Computed values

Q: What does MACE-MPA-0 (machine-learned potential) give for SrCa2Ga2 (space group P4/mbm) (remark: doubtful: it relaxed to a cell whose proportions differ from the given one's by over 8%)?
A: The formation energy from the elements is -0.34 eV/atom.

Q: What does LDA give for silver aluminum selenide (space group P42/m) (remark: doubtful: it includes the strain energy of another functional's geometry)?
A: The formation energy from the elements is -0.42 eV/atom.

Task: estimate the HSE06 result for Mg5Pd (space group P4/mmm) (remark: doubtful: it includes the strain energy of another functional's geometry).
Answer: formation energy from the elements -0.29 eV/atom

Task: estimate the r²SCAN result for TaCoAl (space group P-62m).
Answer: formation energy from the elements -0.33 eV/atom

Task: estimate the PBEsol result for BaCu2InSe4 (space group I-42m).
Answer: formation energy from the elements -0.69 eV/atom

Task: estimate the OFR2 result for Ca6CuPtAu (space group P312) (remark: doubtful: it includes the strain energy of another functional's geometry).
Answer: formation energy from the elements -0.38 eV/atom

As measured, NiMoO4 (C2/m) has a formation enthalpy of -251.3 kcal/mol (298 K).
Q: What does WC give for α-nickel molybdate (remark: doubtful: it includes the strain energy of another functional's geometry)?
A: The formation energy from the elements is -1.59 eV/atom.

Q: What does r²SCAN+D3(BJ) give for AlGa2S3 (space group Cm)?
A: The formation energy from the elements is -0.88 eV/atom.

Q: What does PET-OMat-S (machine-learned potential) give for LaPd2SbP (space group P4/nmm)?
A: The formation energy from the elements is -0.96 eV/atom.

Task: estimate the PET-OMAD-S (machine-learned potential) result for TaNb2Si2 (space group P4/mbm).
Answer: formation energy from the elements -0.72 eV/atom

Q: What does PET-OMat-S (machine-learned potential) give for Fe5Ga3 (space group Cmmm)?
A: The formation energy from the elements is -0.10 eV/atom.

Task: estimate the r²SCAN+D3(BJ)-ATM result for Sc4ZrAg5 (space group P4/mmm).
Answer: formation energy from the elements -0.21 eV/atom

Q: What does HSE06 give for CsK2InF4 (space group Cm)?
A: The formation energy from the elements is -2.49 eV/atom.

In the lab, ZrTiO4 (Pbcn) shows a formation enthalpy of -2024.1 kJ/mol (298 K).
Task: estimate the PBEsol result for ZrTiO4 (space group P2/c).
Answer: formation energy from the elements -3.36 eV/atom

Task: estimate the r²SCAN result for InCu3Au4Sn4 (space group C2/m).
Answer: formation energy from the elements -0.03 eV/atom

Task: estimate the WC result for Ca3AlO (space group Pm-3m) (remark: doubtful: it includes the strain energy of another functional's geometry).
Answer: formation energy from the elements -1.33 eV/atom

Q: What does MACE-MPA-0 (machine-learned potential) give for Bi3GaS3Te3 (space group Pm) (remark: doubtful: it includes the strain energy of another functional's geometry)?
A: The formation energy from the elements is -0.32 eV/atom.

Q: What does PET-OMat-S (machine-learned potential) give for a 2D form of TaMoS2Te2 (space group Pm) (1 layer) (remark: doubtful: it includes the strain energy of another functional's geometry)?
A: The formation energy from the elements is -0.60 eV/atom.

Task: estimate the r²SCAN+rVV10 result for Pb2SnS2Se (space group P-3m1) (remark: doubtful: it includes the strain energy of another functional's geometry).
Answer: formation energy from the elements -0.62 eV/atom

Task: estimate the optB88-vdW result for In2Pd4SnSbBi2 (space group Cm).
Answer: formation energy from the elements -0.27 eV/atom

Task: estimate the RPA@r²SCAN result for normal spinel magnesium gallate.
Answer: formation energy from the elements -2.44 eV/atom

Measurements on Ga2S3 (Cc) find a formation enthalpy of -122.8 kcal/mol (298 K).
Q: What does r²SCAN+SOC give for hexagonal Ga2S3 (space group P61) (remark: doubtful: it includes the strain energy of another functional's geometry)?
A: The formation energy from the elements is -0.84 eV/atom.

Q: What does BLYP give for Ta2AsP (space group Cm) (remark: doubtful: it includes the strain energy of another functional's geometry)?
A: The formation energy from the elements is -0.54 eV/atom.

Task: estimate the rVV10 result for Zr2TaSnSe8 (space group Pm).
Answer: formation energy from the elements -0.90 eV/atom

Q: What does LDA give for Si2CSn (space group Fmm2) (remark: doubtful: it includes the strain energy of another functional's geometry)?
A: The formation energy from the elements is 0.41 eV/atom.

Task: estimate the LDA result for NbPtCu4 (space group F-43m) (remark: doubtful: it includes the strain energy of another functional's geometry).
Answer: formation energy from the elements -0.17 eV/atom

As measured, MgO (Fm-3m) has a formation enthalpy of -601.6 kJ/mol, or -3.118 eV/atom.
Task: estimate the HSE06 result for MgO (space group P63mc).
Answer: formation energy from the elements -2.68 eV/atom

Q: What does HSE06 give for La3Ni2N3SbP (space group Cmcm)?
A: The formation energy from the elements is -1.06 eV/atom.

Q: What does LDA give for SrBiO2Cl (space group P21/m) (remark: doubtful: it includes the strain energy of another functional's geometry)?
A: The formation energy from the elements is -2.30 eV/atom.

Q: What does PET-OMat-S (machine-learned potential) give for AgZn2AlS4 (space group I-42m)?
A: The formation energy from the elements is -0.79 eV/atom.

Q: What does PBEsol give for ZrNb5Au2 (space group P-4m2)?
A: The formation energy from the elements is -0.17 eV/atom.

Task: estimate the r²SCAN+SOC result for Ba4PoI4 (space group C2/m) (remark: doubtful: it includes the strain energy of another functional's geometry).
Answer: formation energy from the elements -1.86 eV/atom